Calculated properties

compound; space group; system; functional; remark; formation energy [eV]
TiW; Pmmn; point defect Ti(W)× (next to 12 Ti and 2 W), 32-atom supercell, Ti-rich conditions; OFR2; doubtful: it includes the strain energy of another functional's geometry; 0.3